hydroxylated monoclinic HfO2(-111), with 2.3 terminal OH and 2.3 bridging OH per nm², band of the symmetric Mo-O stretch of O bonded to Hf and Mo (one mode per cell) at the reacting site after the step O-H* + MoO2Cl2 → O-MoO2Cl* + HCl, 1.3 nm² cell / DFT-PBEsol (remark: the product may have lower forms) / mean length of the stretching bonds 1.763 Å
(001) facet of SnF<sub>4</sub>, reaction Sn(NH2)2* + F* + NH3(g) → Sn(NH2)3* + HF(g) at a top Sn atom (originally bonded to 6 F), lateral cell area of 1.65 nm² / rev-vdW-DF2//r²SCAN+rVV10 (remark: not checked against measurements) / reaction energy of the ligand's uptake -0.01 eV
thermal ALD of Co on Co(0001) from CoCp(CO)2, then O<sub>2</sub>, then NH<sub>3</sub>, doses: 10 Pa for 2 s then 100 Pa for 10 s then 100 Pa for 10 s, with 5 s purges / a mean-field microkinetic model on optB88-vdW//rev-vdW-DF2 (worse than guessing on published processes) (remark: this model missed its lab check; the model has no sink for the precursor's carbon, so any that stays limits growth; no sign that the precursor is stable) / highest temperature of the ALD window (scanned from 50 to 400 °C) 400 °C
amorphous indium gallium oxide with an atomic In:Ga ratio of 2:1, O atom (bonded to 1 In and 2 Ga; 2.78 Å from the defect) at an O vacancy holding two H (charge +2; as one H on metal and a hydroxyl; the missing O was bonded to 2 In and 2 Ga; nearest metals Ga at 1.9 Å, In at 2.2 Å, In at 2.3 Å, Ga at 3.3 Å and Ga at 3.5 Å) / DFT-r2SCAN (remark: not checked against measurements; a learned potential made the glass; without the cell's charged background, about 0.2 eV higher per unit of positive charge; with the core hole its sign may differ) / initial-state O 1s binding-energy shift (relative to its element's mean in the defect-free film) 0.32 eV / initial-state O 1s binding-energy shift (relative to the same atom without the defect) 0.16 eV